First-principles data

CrNiRhPt (space group No. 47)
functional: r²SCAN + spin-orbit coupling
orbital moments (spins along c, Rh): 0.054 μB
orbital moments (spins along c, Pt): 0.084 μB

C7H9AuCl2N (space group No. 12)
functional: r²SCAN+rVV10
formation energy: -0.17 eV per atom

La3Mn4Sn4 (space group No. 71)
functional: r2SCAN meta-GGA
formation energy: -0.56 eV per atom

ordered Zn2Ga0.5Al0.5 (space group No. 216)
functional: r2SCAN meta-GGA
states at the Fermi level: 0.33 per eV per atom

Tl2CuRhF6 (space group No. 225)
functional: r2SCAN meta-GGA
electrons per atom (filled shells, Tl 6s): 1.9
band centre from the valence band top (filled shells, Tl 6s): -3.84 eV
electrons per atom (filled shells, Tl 6p): 0.4
band centre from the valence band top (filled shells, Tl 6p): -5.61 eV
electrons per atom (filled shells, Cu 3d): 9.6
band centre from the valence band top (filled shells, Cu 3d): -0.62 eV

Sr2Pt2Sb (space group Immm)
functional: r²SCAN+rVV10
mean interband ε2 from 800 to 2500 nm: 13

Y5MgAg6 (space group No. 71)
functional: r2SCAN meta-GGA
mean Bader basin volume (Y): 16.9 Å³
mean Bader basin volume (Mg): 7.9 Å³
mean Bader basin volume (Ag): 30.6 Å³

LiBa4Pa3S12 (space group No. 229)
functional: r²SCAN+rVV10
mean Bader basin volume (Li): 3.7 Å³
mean Bader basin volume (Ba): 29.9 Å³
mean Bader basin volume (Pa): 17.6 Å³
mean Bader basin volume (S): 31.5 Å³

Sr7W4O19 (space group No. 12)
functional: r²SCAN shifted to the HSE06 gap
onset of direct absorption at 1 per μm: 4.33 eV
calculated onset above band gap: 0.10 eV
onset of direct absorption at 10 per μm: 4.75 eV
direct absorption at 589 nm: 0.00 per μm
efficiency of an ideal solar cell 0.5 μm thick by direct absorption: 0.0 %

Sn4AsTe2S (space group No. 10)
functional: r²SCAN+rVV10
band centre from the Fermi level (filled shells, S 3p): -3.60 eV

Rb2CeCuCl8 (space group No. 2)
functional: r²SCAN+U+rVV10
mean Bader charge (Rb): 0.88 e
mean Bader charge (Ce): 2.22 e
mean Bader charge (Cu): 1.01 e
mean Bader charge (Cl): -0.62 e

Mg3Ag2 (space group No. 139)
functional: r2SCAN meta-GGA
states at the Fermi level per eV per atom of its element (Ag 4d): 0.022

HfNiSb (space group P-6m2)
functional: r2SCAN meta-GGA
absorption of a small sphere in water (400 to 700 nm): 12 μm²/μm³
absorption of a small sphere in water (700 to 1350 nm): 6.3 μm²/μm³

Sr2IrCu3Ga4 (space group No. 115), 193Ir Mössbauer spectrum
functional: r2SCAN meta-GGA
isomer shift against Ir metal (Ir): 0.50 mm/s

Nd2USe5 (space group Pnma)
functional: r²SCAN+rVV10
remark: 4f levels left out
energy above hull: 0.0 meV/atom
density: 7.48 g/cm³
net moment without 4f moments: 0.00 μB per formula unit
formation energy with spin-orbit coupling: -1.970 eV/atom

Ti4InC2Bi (space group No. 187)
functional: r2SCAN meta-GGA
field gradient Vzz (Bi): -58.9 ×10²¹ V/m²
field gradient's asymmetry (Bi): 0.00
quadrupole coupling size (Bi): 601 MHz
highest NQR line (Bi): 100 MHz

LaFeWO6 (space group No. 7)
functional: r²SCAN+U
elastic constant (C44): 77.1 GPa
elastic constant (C55): 73.5 GPa
elastic constant (C66): 51.6 GPa
elastic constant (C15): -0.9 GPa
elastic constant (C25): 1.2 GPa
elastic constant (C35): 1.6 GPa

Cs2MoBr5Cl (space group No. 42)
functional: r²SCAN+U+rVV10
field gradient Vzz (Cs): 2.56 ×10²¹ V/m²
field gradient's asymmetry (Cs): 0.20
quadrupole coupling size (Cs): 0.212 MHz
highest NQR line (Cs): 0.045 MHz
field gradient Vzz (Mo): -14.0 ×10²¹ V/m²
field gradient's asymmetry (Mo): 0.17

LiTlMgBr4 (space group No. 11)
functional: r²SCAN+rVV10
field gradient Vzz (Li): -0.054 ×10²¹ V/m²
field gradient's asymmetry (Li): 0.22
quadrupole coupling size (Li): 0.053 MHz
highest NQR line (Li): 0.026 MHz
field gradient Vzz (Tl): -6.48 ×10²¹ V/m²
field gradient's asymmetry (Tl): 0.02

Ti4SnSb2 (space group I-42d)
functional: r2SCAN meta-GGA
plasma frequency: 1.52 eV
rms Fermi velocity: 2.06 ×10⁵ m/s
resistivity times mean free path: 46.7 ×10⁻¹⁶ Ω m²
lowest plasma frequency: 1.51 eV
highest plasma frequency: 1.52 eV
resistivity times mean free path along best axis: 46.0 ×10⁻¹⁶ Ω m²

PtTi4S8 (space group No. 12)
functional: r2SCAN meta-GGA
elastic constant (C11): 110 GPa
elastic constant (C12): 40.9 GPa
elastic constant (C13): 37.6 GPa
elastic constant (C22): 159 GPa
elastic constant (C23): 46.1 GPa
elastic constant (C33): 161 GPa

Mn3NiRh2As3 (space group No. 38)
functional: r2SCAN meta-GGA
volume: 14.6 Å³ per atom

CaFe2P2 (space group No. 139)
functional: r2SCAN meta-GGA
reflectance (450 nm): 43 %
reflectance (550 nm): 54 %
reflectance (633 nm): 53 %
reflectance (650 nm): 53 %

C14 Laves phase Na2Ba
functional: r2SCAN meta-GGA
absorption of a small sphere in water (400 to 700 nm): 82 μm²/μm³
absorption of a small sphere in water (700 to 1350 nm): 6.5 μm²/μm³

Sc3GaB4 (space group No. 47)
functional: r2SCAN meta-GGA
interband ε2 (0.5 eV): 43
interband ε2 (0.75 eV): 25
interband ε2 (1 eV): 21
interband ε2 (1.25 eV): 20
interband ε2 (1.5 eV): 15
interband ε2 (2 eV): 11

Cs2LiCr3F12 (space group No. 166)
functional: r²SCAN+U
magnetisation: 0.39 T

Fe5Co (space group P-3m1)
functional: r2SCAN meta-GGA
wavelength (dip in reflectance): 430 nm
reflectance (dip in reflectance): 49 %

BaMnPoO6 (space group No. 149)
functional: r2SCAN meta-GGA
distance to the next valence band of its spin: 0.02 eV

HfW3Fe8 (space group No. 156)
functional: r2SCAN meta-GGA
magnetic moment: 1.64 μB per atom

BaCuP2O7 (space group No. 2)
functional: r2SCAN meta-GGA
elastic constant (C45): 4.2 GPa
elastic constant (C46): 0.2 GPa
elastic constant (C56): -4.8 GPa

Ca2Ga3Si (space group No. 25)
functional: r2SCAN meta-GGA
elastic constant (C11): 162 GPa
elastic constant (C12): 13.5 GPa
elastic constant (C13): 43.4 GPa
elastic constant (C22): 90.2 GPa
elastic constant (C23): 11.3 GPa
elastic constant (C33): 171 GPa

Cu3Sc2(SeO3)6 (space group No. 14)
functional: r²SCAN+U
nearest neighbours (Se–O): 1.67 Å
nearest neighbours (Cu–O): 1.92 Å
nearest neighbours (Sc–O): 2.05 Å